First-principles data

WC run on Mg2CdSe2Te (space group Cmc21), -1% uniaxial strain along [100] finished: calculated smallest direct gap = 1.824 eV
HSE06 run on Cs2K2Cd4AsP3 (space group Cm), at 0.5 GPa finished: lowest optical phonon at the zone centre (negative if imaginary) = 42.80 cm⁻¹
SG4 run on Pt6GaSb (space group Fm-3m) finished: Poisson's ratio (Hill average) = 0.374, longitudinal speed of sound in a polycrystal = 4.250 km/s, transverse speed of sound in a polycrystal = 1.905 km/s, elastic Debye temperature = 256.8 K
HSE06 run on InGaAlP3 (space group Cmc21) finished: calculated band gap = 2.10 eV
MACE-MPA-0+D3(BJ) (machine-learned potential) run on thortveitite-type scandium digermanate, +1.5% biaxial strain in the (100) plane, other dimensions held finished: lowest optical phonon at the zone centre (negative if imaginary) = -32.43 cm⁻¹
PBEsol run on In2AlBAs4 (space group Amm2) finished: volume = 22.8 Å³ per atom
PBEsol run on RbCsZn2AsP (space group C2/m) finished: formation energy = -0.42 eV per atom
PBEsol run on Mg7Se2Te5 (space group R3m) finished: volume = 31.2 Å³ per atom
HSE12s run on KAgSe (space group Cmcm) finished: lowest optical phonon at the zone centre (negative if imaginary) = 44.57 cm⁻¹
HSE06 run on MnFe7 (space group Fm-3m), on the lattice of MnNi7 finished: net magnetic moment = 3.02 μB per atom
RPA@r2SCAN run on HfWSi2C4 (space group P3m1) finished: formation energy = 0.09 eV per atom
PBEsol run on CsRbAu2I2F4 (space group Cm) finished: lowest optical phonon at the zone centre (negative if imaginary) = 18.04 cm⁻¹
optB88-vdW run on GePb2Te3 (space group P-3m1) finished: volume = 32.6 Å³ per atom
r2SCAN+D3(BJ) run on SiSSe (space group Ima2) (remark: without LO-TO splitting) finished: highest zone-center phonon frequency = 589 cm⁻¹
optB88-vdW run on RbK2Cu3Cl6 (space group C2/m) finished: highest zone-centre vibration of the computed cell = 392.3 cm⁻¹, energy of mixing from KCuCl2 and RbCuCl2 in the R-3m structure = 0.401 meV/atom
r²SCAN run on Ba4BiAsO8 (space group Cmmm), -1.5% uniaxial strain along [100] finished: volume = 16.6 Å³ per atom